{"formula": "a bilayer of ZrSSe (S-Zr-Se from the bottom) on SnS2 midway between AbC AbC and AbC BcA stacking", "case": "sites lettered from the bottom, anions in capitals, strained to a common lattice", "xc": "r2SCAN+rVV10", "remark": "not checked against measurements", "bilayer energy minus that of the AbC AbC stacking sequence [meV per unit cell]": 21.21, "vertical separation between the closest atomic planes of neighboring layers [Å]": 3.158, "electrostatic potential difference (vacuum above minus vacuum below) [mV]": -38.9}
{"formula": "amorphous In-Zn oxide (In:Zn = 1:3)", "case": "O atom (bonded to 3 In and 1 Zn; 3.31 Å from the defect) at an O vacancy with one H 2.5 Å away (charge -1; as H on metal; the missing O was bonded to 1 In and 3 Zn; the metals nearest to the vacant site are Zn at 1.5 Å, Zn at 1.7 Å, In at 2.1 Å, Zn at 2.1 Å and Zn at 3.1 Å)", "xc": "HSE06 on r2SCAN geometries", "remark": "such values missed their lab check; a learned potential made the glass; it may ionize in a larger cell; metals trap two of the electrons, and in HSE06 such forms are almost never as stable as charge +1", "¹⁷O NMR quadrupolar coupling parameter C_Q [MHz]": -1.68}